[optB88-vdW//rev-vdW-DF2] the reaction Ti(CH3)2Cp2(g) + 16 H2(g) → Ti(s) + 12 CH4(g) (remark: this method missed its lab check, putting depositions too far uphill): electronic reaction energy = -11.28 eV, reaction free energy with each gas at 1 bar (200 °C) = -6.69 eV, reaction free energy with each gas at 1 bar (300 °C) = -6.23 eV, reaction free energy with each gas at 1 bar (400 °C) = -5.71 eV